Calculated properties

La4RuRh2 (C2/m) | DFT (r2SCAN) | superconducting Tc (mu* = 0.10) 0.39 K | superconducting Tc (mu* = 0.16) 0.00 K
BaGe (Cmcm) | DFT (r2SCAN) | superconducting Tc (mu* = 0.10) 0.00 K | superconducting Tc (mu* = 0.16) 0.00 K
Hf4BiAsP2 (P-6m2) | PBEsol with spin–orbit coupling | superconducting Tc (mu* = 0.10) 0.00 K | superconducting Tc (mu* = 0.16) 0.00 K
HfTi2N3 (Immm) | PBEsol with spin–orbit coupling | superconducting Tc (mu* = 0.10) 10 K | superconducting Tc (mu* = 0.16) 5.1 K
Sc6Rh7Al16 (Fm-3m) | DFT (r2SCAN) | superconducting Tc (mu* = 0.10) 0.58 K | superconducting Tc (mu* = 0.16) 0.00 K
Ge5Te6 (R-3m) | DFT (r2SCAN) | superconducting Tc (mu* = 0.10) 4.8 K | superconducting Tc (mu* = 0.16) 3.0 K
CaAu4Cd2 (I4/mmm) | DFT (r2SCAN) | superconducting Tc (mu* = 0.10) 0.14 K | superconducting Tc (mu* = 0.16) 0.00 K
WMo3 (R-3m) | DFT (r2SCAN) | superconducting Tc (mu* = 0.10) 0.65 K | superconducting Tc (mu* = 0.16) 0.00 K
LaRu2Al2B (P4/mmm) | DFT (r2SCAN) | superconducting Tc (mu* = 0.10) 0.00 K | superconducting Tc (mu* = 0.16) 0.00 K
anti-rutile dititanium nitride | DFT (r2SCAN) | superconducting Tc (mu* = 0.10) 0.72 K | superconducting Tc (mu* = 0.16) 0.00 K
Sc5AsSe4 (Immm) | DFT (r2SCAN) | superconducting Tc (mu* = 0.10) 4.4 K | superconducting Tc (mu* = 0.16) 2.0 K
Ti3B4 (Immm) | DFT (r2SCAN) | superconducting Tc (mu* = 0.10) 0.00 K | superconducting Tc (mu* = 0.16) 0.00 K